{"compound": "Sr3Au2Rh2Ge4", "space_group": "C2/m", "method": "DFT-r2SCAN", "DOS within ~0.4 eV of E_F [states/eV per atom]": 0.438}
{"compound": "Y5Ir4In", "space_group": "P4/mmm", "system": "(110) surface, 9.4 Å film", "method": "DFT-r2SCAN", "mean distance to the closest neighbouring atom [Å]": 2.877, "vertical distance between the film's topmost and bottommost nuclei [Å]": 7.399, "separation of the closest pair of atoms [Å]": 2.747}
{"compound": "AlInPAs", "space_group": "I212121, #24", "system": "substitutional Sb on the As site, substitution level 1/10", "method": "DFT-r2SCAN", "lattice constant a [Å]": 5.807, "cell length b [Å]": 5.813, "c [Å]": 11.58, "doped-site bond distance d_avg, averaged over the 4 nearest neighbours [Å]": 2.679, "change in average atomic volume [%]": 1.200}
{"compound": "perovskite CrInO3", "method": "DFT-PBEsol", "remark": "not the ground state", "average volume per atom [Å^3/atom]": 10.4}